Q: What does r2SCAN give for Y2Au [Pnma, no. 62]?
A: The shear modulus μ is 25 GPa and the modulus of elasticity in tension is 67 GPa.

Task: estimate the r²SCAN+U result for Ca3Fe2Si4O14 [P21/c, no. 14].
Answer: shear modulus μ 43 GPa and modulus of elasticity in tension 111 GPa

Task: estimate the r2SCAN result for HfTiInC [P-3m1].
Answer: shear modulus μ 102 GPa and modulus of elasticity in tension 245 GPa

Task: estimate the r2SCAN result for CrNi6In [P4/mmm, no. 123].
Answer: shear modulus μ 81 GPa and modulus of elasticity in tension 212 GPa

Task: estimate the r2SCAN result for pyrophanite (MnTiO3) [R-3].
Answer: shear modulus μ 68 GPa and modulus of elasticity in tension 182 GPa

Task: estimate the PBEsol result for V2Mo2C3 [C2/m, no. 12].
Answer: shear modulus μ 172 GPa and modulus of elasticity in tension 424 GPa

Q: What does r²SCAN+rVV10 give for lautite (CuAsS)?
A: The shear modulus μ is 35 GPa and the modulus of elasticity in tension is 91 GPa.

Q: What does r2SCAN give for SnIrO4 [P21/c, no. 14]?
A: The shear modulus μ is 99 GPa and the modulus of elasticity in tension is 262 GPa.

Q: What does r²SCAN+rVV10 give for DyScSb [P4/nmm, no. 129]?
A: The shear modulus μ is 48 GPa and the modulus of elasticity in tension is 120 GPa.

Task: estimate the r²SCAN+rVV10 result for MgAl10O16 [R3m, no. 160].
Answer: shear modulus μ 113 GPa and modulus of elasticity in tension 288 GPa

Q: What does r2SCAN give for Pd2Ag3 [R-3m, no. 166]?
A: The shear modulus μ is 43 GPa and the modulus of elasticity in tension is 116 GPa.

Task: estimate the r2SCAN result for Na2Te2O5 [C2/c, no. 15].
Answer: shear modulus μ 20 GPa and modulus of elasticity in tension 50 GPa